Simulation summary

DFT-r2SCAN gives CuF3 (Im-3) a formation energy of -1.6 eV/atom.
DFT-r2SCAN predicts that MoNiPdPt (P4mm) has a formation energy of -0.1 eV/atom.